Y5Ru2O12 (C2/m, no. 12) was studied in DFT-PBEsol, where its formation energy from the elements equals -2.8 eV/atom.
ordered Mg2Zn0.5Cd0.5Zr2 (Cmmm, no. 65) was studied in MACE-MPA-0 (machine-learned potential), where its bulk modulus B0 equals 62 GPa.
Within DFT (LDA), a neutral Ga vacancy defect (VGa) (site 2 of 3) in Ga3BN2As2 (Cm, no. 8) (periodic cell with 32 atoms) is found to have a D(E) averaged from about 0.4 eV below to about 0.4 eV above EF of 0.189 states/eV per atom.
Within DFT-PBEsol, a freestanding sheet of ordered Hf0.6Zr0.4S0.8Se1.2 is found to have an ionization potential (IP) of 5.7 eV.
A neutral C vacancy defect (VC) (next to 1 Hf and 5 Ti) in ordered Hf0.2Ti0.8C (I4/m, no. 87) (40-atom supercell, referenced to the pure elements) was studied in DFT (r2SCAN), where its ΔEf equals 0.9 eV.
Within DFT (r2SCAN), TiTaMo2 (P4mm, no. 99) is found to have a formation energy from the elements of -0.1 eV/atom.
the BaAl2Si2 (101) surface (I4/mmm, no. 139) (16.0 Å thick film) was studied in DFT (r2SCAN) (remark: doubtful: it includes the strain energy of another functional's geometry), where its surface formation energy equals 0.7 J/m2.
Within DFT-PBEsol, RbKGeF6 (P3m1) is found to have a Voigt–Reuss–Hill shear modulus of 12.27 GPa, a VRH-averaged elastic modulus E of 31.82 GPa, an ω_max(Γ) of the simulation cell of 578.5 cm⁻¹, an excess enthalpy over a mechanical mixture of P-3m1 K2GeF6 and P-3m1 Rb2GeF6 of 3.001 meV per atom and a Voigt-Reuss-Hill Poisson ratio ν_VRH of 0.296.
Ga substituting for Sn (10-fold site) in Pt2Sn3 (P63/mmc) (16.7% Ga) was studied in r²SCAN+rVV10, where its D(E) averaged from about 0.4 eV below to about 0.4 eV above EF equals 0.286 states/eV per atom.
V4ZnC2S (P-6m2, no. 187) was studied in r²SCAN+D3(BJ)-ATM, where its average volume per atom equals 11 Å³ per atom.
A neutral La interstitial (La_i) in LaZr2NbO8 (I-4, no. 82) (periodic cell with 24 atoms) was studied in DFT (r2SCAN), where its largest displacement magnitude among host-lattice atoms equals 0.706 angstrom.
Neutral Si on the Ge site (SiGe) (site 1 of 3) in ordered Ge1.5SnSi0.5N4 (Pm, no. 6) (28-atom supercell, referenced to the pure elements) was studied in DFT (LDA) (remark: doubtful: it includes the strain energy of another functional's geometry), where its ΔEf equals -2.8 eV.